crystal & system & theory & remark & result \\
\hline
fourth intermediate in the aqueous cleavage of the Si-N bond of Si(OSiH3)(NH2)2-NHSiH3 (a cluster model of silicon oxynitride) by HF with H3PO4 & 3 further explicit waters, etchant at 1 mol/L, its parts already together, associative path; at this point: adduct & ωB97M-V/SMD//B3LYP-D4 & - & Wiberg index of the scissile Si–N bond to the leaving group 0.46; charge of the central Si in Knizia's intrinsic atomic orbital scheme 1.80 e; charge of the departing N atom in the intrinsic atomic orbital basis -0.92 e; WBI of the newly formed Si–F bond 0.50 \\
TS3 for Si–N bond cleavage in SiF3-NHCH3 (SiCN cluster model) by aqueous OH⁻ & 3 further explicit waters, etchant at 1 mol/L, associative path; at this point: 3 H transfers & ωB97M-V/SMD//B3LYP-D4 & - & Wiberg index of the scissile Si–N bond to the leaving group 0.52; charge of the central Si in Knizia's intrinsic atomic orbital scheme 1.99 e; charge of the departing N atom in the intrinsic atomic orbital basis -0.67 e \\
first TS of Si-N bond scission by H3PO4 in aqueous solution (SiF3-NHSi(OH)3 cluster model of silicon nitride) & 3 further explicit waters, etchant at 1 mol/L, associative path; at this point: Si-O forms & ωB97M-V/SMD//B3LYP-D4 & the vibrations don't confirm a saddle & Wiberg index of the scissile Si–N bond to the leaving group 0.83; charge of the central Si in Knizia's intrinsic atomic orbital scheme 2.06 e; charge of the departing N atom in the intrinsic atomic orbital basis -1.23 e; Wiberg bond index (WBI) for the incipient Si–O bond 0.10 \\
second intermediate in the aqueous cleavage of the Si-N bond of Si(OSiH3)3-NHSiH3 (a cluster model of silicon oxynitride) by F⁻ with NH4⁺ & 3 further explicit waters, etchant at 1 mol/L, its parts already together, associative path; at this point: adduct & ωB97M-V/SMD//B3LYP-D4 & - & Wiberg index of the scissile Si–N bond to the leaving group 0.44; charge of the central Si in Knizia's intrinsic atomic orbital scheme 1.88 e; charge of the departing N atom in the intrinsic atomic orbital basis -0.95 e; WBI of the newly formed Si–F bond 0.48 \\
the second intermediate in the aqueous cleavage of the Si-N bond of SiF3-NHSi(NH2)3 (a cluster model of silicon nitride) by HF & 3 further explicit waters, etchant at 1 mol/L, associative path; at this point: adduct & ωB97M-V/SMD//B3LYP-D4 & - & Wiberg index of the scissile Si–N bond to the leaving group 0.62; charge of the central Si in Knizia's intrinsic atomic orbital scheme 1.94 e; charge of the departing N atom in the intrinsic atomic orbital basis -1.20 e; WBI of the newly formed Si–O bond 0.36 \\
the third transition state in the aqueous cleavage of the Si-N bond of SiCl(OH)2-NHSiH3 (a cluster model of nitride with leftover Cl) by F⁻ with NH4⁺ & 3 further explicit waters, etchant at 1 mol/L, its parts already together, associative path; at this point: H transfer & ωB97M-V/SMD//B3LYP-D4 & - & Wiberg index of the scissile Si–N bond to the leaving group 0.39; charge of the central Si in Knizia's intrinsic atomic orbital scheme 1.77 e; charge of the departing N atom in the intrinsic atomic orbital basis -0.94 e \\
the third intermediate in the aqueous cleavage of the Si-N bond of SiF3-NHSi(OH)3 (a cluster model of silicon nitride) by F⁻ & 3 further explicit waters, etchant at 1 mol/L, associative path; at this point: adduct & ωB97M-V/SMD//B3LYP-D4 & - & Wiberg index of the scissile Si–N bond to the leaving group 0.41; charge of the central Si in Knizia's intrinsic atomic orbital scheme 1.96 e; charge of the departing N atom in the intrinsic atomic orbital basis -0.97 e; WBI of the newly formed Si–O bond 0.54 \\
the third transition state in the aqueous cleavage of the Si-N bond of Si(NH2)3-NH2 (a cluster model of silicon nitride) by F⁻ & 4 further explicit waters, etchant at 1 mol/L, associative path; at this point: Si-N breaks & ωB97M-V/SMD//B3LYP-D4 & - & Wiberg index of the scissile Si–N bond to the leaving group 0.13; charge of the central Si in Knizia's intrinsic atomic orbital scheme 1.82 e; charge of the departing N atom in the intrinsic atomic orbital basis -0.84 e \\
third saddle point on the path by which HF cleaves the Si–N bond of the silicon nitride model compound Si(NH2)(OH)2-N(SiH3)2 in water & 3 further explicit waters, etchant at 1 mol/L, associative path; at this point: H transfer & ωB97M-V/SMD//B3LYP-D4 & - & Wiberg index of the scissile Si–N bond to the leaving group 0.41; charge of the central Si in Knizia's intrinsic atomic orbital scheme 1.87 e; charge of the departing N atom in the intrinsic atomic orbital basis -1.09 e \\
second intermediate in the aqueous cleavage of the Si-N bond of Si(CH3)(OH)2-NHSiH3 (a cluster model of SiCN) by HF2⁻ with NH4⁺ & 3 further explicit waters, etchant at 1 mol/L, its parts already together, associative path; at this point: adduct & ωB97M-V/SMD//B3LYP-D4 & - & Wiberg index of the scissile Si–N bond to the leaving group 0.31; charge of the central Si in Knizia's intrinsic atomic orbital scheme 1.81 e; charge of the departing N atom in the intrinsic atomic orbital basis -0.96 e; WBI of the newly formed Si–F bond 0.52 \\
fourth transition state in the aqueous cleavage of the Si-N bond of Si(NH2)F2-NHSiH3 (a cluster model of silicon nitride) by HF2⁻ with NH4⁺ & 3 further explicit waters, etchant at 1 mol/L, its parts already together, associative path; at this point: 2 H transfers & ωB97M-V/SMD//B3LYP-D4 & - & Wiberg index of the scissile Si–N bond to the leaving group 0.55; charge of the central Si in Knizia's intrinsic atomic orbital scheme 1.89 e; charge of the departing N atom in the intrinsic atomic orbital basis -1.07 e \\
first intermediate of aqueous Si-N bond scission by acid hydrolysis with H3O⁺ in Si(NH2)2(OH)-NHSiH3, a cluster representing silicon nitride & 1 further explicit water, etchant at 1 mol/L, associative path; at this point: adduct & ωB97M-V/SMD//B3LYP-D4 & - & Wiberg index of the scissile Si–N bond to the leaving group 0.75; charge of the central Si in Knizia's intrinsic atomic orbital scheme 1.77 e; charge of the departing N atom in the intrinsic atomic orbital basis -1.20 e \\
third transition state in the aqueous cleavage of the Si-N bond of Si(NHSiH3)(NH2)2-NH2 (a cluster model of silicon nitride) by OH⁻ with N(CH3)4⁺ & 3 further explicit waters, etchant at 1 mol/L, its parts already together, associative path; at this point: Si-N breaks & ωB97M-V/SMD//B3LYP-D4 & - & Wiberg index of the scissile Si–N bond to the leaving group 0.15; charge of the central Si in Knizia's intrinsic atomic orbital scheme 1.76 e; charge of the departing N atom in the intrinsic atomic orbital basis -0.83 e \\
first Si-N cleavage intermediate (silicon nitride cluster model Si(OH)3-NHSiH3, etching species HF2⁻, aqueous) & no further explicit waters, etchant at 1 mol/L, associative path; at this point: adduct & ωB97M-V/SMD//B3LYP-D4 & - & Wiberg index of the scissile Si–N bond to the leaving group 0.73; charge of the central Si in Knizia's intrinsic atomic orbital scheme 1.87 e; charge of the departing N atom in the intrinsic atomic orbital basis -1.20 e; WBI of the newly formed Si–F bond 0.47 \\
TS-1 of the aqueous hydrolytic cleavage of the Si–N bond of Si(NH2)2(OH)–NHSiH3 (cluster representing Si3N4) by water & 1 further explicit water, in pure water, associative path; at this point: Si-O forms and 2 H transfers & ωB97M-V/SMD//B3LYP-D4 & - & Wiberg index of the scissile Si–N bond to the leaving group 0.73; charge of the central Si in Knizia's intrinsic atomic orbital scheme 1.75 e; charge of the departing N atom in the intrinsic atomic orbital basis -1.20 e; Wiberg bond index (WBI) for the incipient Si–O bond 0.30 \\
second saddle point on the path by which H3PO4 and H3O⁺ together cleave the Si–N bond of the SiCN model compound Si(CH2SiH3)(OH)2-NHSiH3 in water & 3 further explicit waters, etchant at 1 mol/L, its parts already together, associative path; at this point: Si-N breaks & ωB97M-V/SMD//B3LYP-D4 & - & Wiberg index of the scissile Si–N bond to the leaving group 0.15; charge of the central Si in Knizia's intrinsic atomic orbital scheme 1.79 e; charge of the departing N atom in the intrinsic atomic orbital basis -0.99 e \\
first activated complex in the rupture of the Si–N bond of Si(NH2)3–NH2 (a cluster mimicking silicon nitride) by HF2⁻ in aqueous medium & 6 further explicit waters, etchant at 1 mol/L, associative path; at this point: Si-F forms & ωB97M-V/SMD//B3LYP-D4 & - & Wiberg index of the scissile Si–N bond to the leaving group 0.54; charge of the central Si in Knizia's intrinsic atomic orbital scheme 1.76 e; charge of the departing N atom in the intrinsic atomic orbital basis -0.78 e; Wiberg bond index (WBI) for the incipient Si–F bond 0.14 \\
first transition state in the aqueous cleavage of the Si-N bond of Si(OSiH3)2(NH2)-NHSiH3 (a cluster model of silicon oxynitride) by two HF & 3 further explicit waters, etchant at 1 mol/L, its parts already together, associative path; at this point: Si-F forms and H transfer & ωB97M-V/SMD//B3LYP-D4 & - & Wiberg index of the scissile Si–N bond to the leaving group 0.83; charge of the central Si in Knizia's intrinsic atomic orbital scheme 1.85 e; charge of the departing N atom in the intrinsic atomic orbital basis -1.18 e; Wiberg bond index (WBI) for the incipient Si–F bond 0.18 \\
the first transition state in the aqueous cleavage of the Si-N bond of Si(CH2SiH3)(OH)2-NHSiH3 (a cluster model of SiCN) by HF with H3PO4 & 3 further explicit waters, etchant at 1 mol/L, its parts already together, associative path; at this point: Si-F forms and H transfer & ωB97M-V/SMD//B3LYP-D4 & - & Wiberg index of the scissile Si–N bond to the leaving group 0.48; charge of the central Si in Knizia's intrinsic atomic orbital scheme 1.77 e; charge of the departing N atom in the intrinsic atomic orbital basis -0.94 e; Wiberg bond index (WBI) for the incipient Si–F bond 0.17 \\
the fourth transition state in the aqueous cleavage of the Si-N bond of Si(NH2)2(OH)-NHSiH3 (a cluster model of silicon nitride) by acid hydrolysis with H3O⁺ & 1 further explicit water, etchant at 1 mol/L, associative path; at this point: Si-N breaks & ωB97M-V/SMD//B3LYP-D4 & - & Wiberg index of the scissile Si–N bond to the leaving group 0.09; charge of the central Si in Knizia's intrinsic atomic orbital scheme 1.86 e; charge of the departing N atom in the intrinsic atomic orbital basis -1.01 e \\
sixth transition state in the aqueous cleavage of the Si-N bond of Si(NHSiH3)(NH2)2-NHSiH3 (a cluster model of silicon nitride) by HF2⁻ with NH4⁺ & 3 further explicit waters, etchant at 1 mol/L, its parts already together, associative path; at this point: Si-N breaks & ωB97M-V/SMD//B3LYP-D4 & - & Wiberg index of the scissile Si–N bond to the leaving group 0.20; charge of the central Si in Knizia's intrinsic atomic orbital scheme 1.82 e; charge of the departing N atom in the intrinsic atomic orbital basis -0.97 e \\
second transition state for Si-N bond cleavage in the silicon nitride cluster model Si(NHSiH3)3-NH2 by NH3 in water & 3 further explicit waters, etchant at 1 mol/L, associative path; at this point: H transfer & ωB97M-V/SMD//B3LYP-D4 & - & Wiberg index of the scissile Si–N bond to the leaving group 0.53; charge of the central Si in Knizia's intrinsic atomic orbital scheme 1.69 e; charge of the departing N atom in the intrinsic atomic orbital basis -0.90 e \\
the first intermediate in the aqueous cleavage of the Si-N bond of SiF3-N(SiH3)2 (a cluster model of silicon nitride) by H2O2 (keeping its O-O bond) & 3 further explicit waters, etchant at 1 mol/L, associative path; at this point: adduct & ωB97M-V/SMD//B3LYP-D4 & - & Wiberg index of the scissile Si–N bond to the leaving group 0.75; charge of the central Si in Knizia's intrinsic atomic orbital scheme 1.97 e; charge of the departing N atom in the intrinsic atomic orbital basis -1.33 e; WBI of the newly formed Si–O bond 0.57 \\
the intermediate in the aqueous cleavage of the Si-N bond of SiH3-NHSiH3 (a cluster model of hydrogen-rich nitride or polysilazane) by H3PO4 & 3 further explicit waters, etchant at 1 mol/L, associative path; at this point: adduct & ωB97M-V/SMD//B3LYP-D4 & - & Wiberg index of the scissile Si–N bond to the leaving group 0.34; charge of the central Si in Knizia's intrinsic atomic orbital scheme 0.95 e; charge of the departing N atom in the intrinsic atomic orbital basis -0.95 e; WBI of the newly formed Si–O bond 0.49 \\